HfO2(110) (Pca2_1) covered by Zn(10-10) (P6_3/mmc) was studied in r2SCAN+rVV10 with HSE06 band edges (remark: this method failed a lab check: a barrier's change between two metals on one substrate), where its n-type Schottky barrier height equals 2.01 eV and its p-type Schottky barrier height equals 4.03 eV.